Simulation summary

crystal, symmetry, case, theory, remark, result
adsorbed Pb monomer on ML 1T-ZrS2, -, -, DFT-PBEsol, the same calculation in r2SCAN+rVV10 missed its lab check on metal adatoms, "adatom adsorption energy E_ads (gas-phase atom as zero, negative if bound) -2.968 eV"
amorphous In-Ga-Zn oxide (In:Ga:Zn = 1:2:1), -, "O atom (bonded to 1 In and 2 Ga at 1.85 to 2.08 Å), defect-free, quenched sample 5", HSE06 on r²SCAN geometries, such values missed their lab check; a learned potential made the glass, electric quadrupole coupling constant C_Q of the O-17 nucleus 6.62 MHz
α-stannous oxide, P4/nmm, "Y on the Sn site adjacent to Y on the Sn site, charge state 0", DFT (r2SCAN), "such values missed their lab check, which had only other elements", "Sn 3d XPS binding energy shift from the pristine host (initial-state approximation, one atom 1.8 Å away from the defect center) -0.08 eV; Sn 3d XPS binding energy shift from the pristine host (initial-state approximation, one atom 3.8 Å away from the defect center) -0.05 eV; Sn 3d XPS binding energy shift from the pristine host (initial-state approximation, one atom 4.5 Å away from the defect center) -0.12 eV; Sn 3d XPS binding energy shift from the pristine host (initial-state approximation, one atom 4.7 Å away from the defect center) 0.15 eV; Sn 3d XPS binding energy shift from the pristine host (initial-state approximation, one atom 5.2 Å away from the defect center) -0.06 eV"
vapor-phase exchange reaction [Al(N(CH3)2)3] + Si2H6 → [AlH(N(CH3)2)2] + CH3N(CH3)SiH2SiH3, -, -, transition-state theory with Eckart tunneling on ωB97M-V//ωB97X-D3(BJ), not checked against measurements, "log10 P_rxn (per collision, T = 100 °C, high-pressure limit) -8.2; log10 P_rxn (per collision, T = 200 °C, high-pressure limit) -7.7; log10 P_rxn (per collision, T = 300 °C, high-pressure limit) -7.4; log10 P_rxn (per collision, T = 400 °C, high-pressure limit) -7.1"
NaCl-type AlN with silicon substituting for 4.17% of the cations and carbon for 4.17% of the anions, -, "fully relaxed Al46Si2C2N46 supercell, one special quasi-random structure", DFT (r2SCAN), not checked against measurements, a 4.041 angstrom
amorphous HfAl2O5, -, "reaction Hf-O + H2 → Hf-H + H-O of one molecule with one Hf-O bond, at one 2 Å bond picked as typical, with the attacked Hf bonded to 7 O, and the leaving O to 1 Al and 2 Hf at angles of 103° and 121° to the bond", transition-state theory on r²SCAN+rVV10, not checked against measurements; a learned potential made the glass; the search is unsure in glasses with a metal; the attacked bond doesn't fully break; no tunnelling or back reaction, "log10 of the reaction rate per bond in s⁻¹ at 400 °C, in equilibrium with the gas at 1 bar -11.0; log10 of the reaction rate per bond in s⁻¹ at 900 °C, in equilibrium with the gas at 1 bar -3.7"
bare bixbyite-type Y2O3(111), -, "reaction YCl3(py)* + pyridine(g) → YCl3(py)2* (py = pyridine) at a top Y atom (originally bonded to 5 O), surface unit cell of 1.94 nm²", HSE06-D3(BJ)//r²SCAN+rVV10, not checked against measurements; a state may be metastable, energy change on ligand uptake -0.65 eV
(100) surface of β-ZrF4 with one ZrF4 unit added, -, "added Zr atom (originally bonded to 6 F) carrying 2 OH (the surface has 2 F fewer), surface unit cell of 1.54 nm²", r²SCAN+rVV10, -, Bader charge of the Zr atom 2.83 e; sum of the Bader charges of the ligands -1.25 e; Δz of the Zr atom (positive outward) -0.28 angstrom; length of the shortest bond between Zr and a surface atom 2.13 angstrom; number of surface atoms still bonded to the Zr atom 3
"β-Si3N4(0001) (NH2: 6.0/nm², NH: 6.0/nm²)", -, "reaction N-H* + ScCp3 → N-Sc(C5H5)2* + CpH (first ligand exchange), 1.50 nm² surface cell", r²SCAN+rVV10, not checked against measurements; a ligand has slipped in that state, E_ads before reaction (negative = bound) -1.01 eV
diamond (carbon), -, "substitutional Al adjacent to a C self-interstitial, charge -2, spin 1/2, about Cs symmetry, nucleus: C with 4 C at 1.43 to 1.60 Å, 2.25 Å from the atom with the most spin, mean of 2 alike", hybrid DFT (HSE06), -, smallest-magnitude principal value of the ¹³C hyperfine tensor 31.4 MHz; principal ¹³C hyperfine coupling constant of intermediate magnitude 32.0 MHz; A(¹³C) principal value (largest in magnitude) 41.6 MHz; core-polarization contribution to the ¹³C isotropic hyperfine coupling constant -2.42 MHz
an extra Co atom in amorphous SnO2, -, "charge +3, mean over cells", DFT (r2SCAN), not checked against measurements; a learned potential made the glass; a lower path may be missing, migration barrier over 10 Å from the lowest-energy site 2.75 eV
O vacancy complexed with NH near the amorphous HfO2/monolayer WSe2 interface, -, distance from interface 1 into the amorphous HfO2: 2.0 Å, HISS, one site in one model; not checked against measurements, "binding energy (positive if bound) relative to a free NH radical, charge 0 before and after 7.31 eV"